[DFT (r2SCAN)] B6 Co2 Mn1 Ta1 in Amm2, #38: G = 178 GPa, E-modulus = 434 GPa
[r2SCAN+rVV10] O2 Pb1 Rb1 Tl1 in P2₁/c, #14: heat of formation = -1.18 eV atom⁻¹
[r2SCAN+U] Li2MnVF6 in R3: ΔE vs. competing phases = 32 meV per atom
[r2SCAN+rVV10] Cr1 Pt2 Rb2 S4 in Fmmm, #69: maximum local magnetic moment = 3.22 Bohr magnetons, μ_0M_s = 0.00 T, magnetic energy difference ΔE = E_other − EFM (lowest-energy other order) = -56 meV per magnetic atom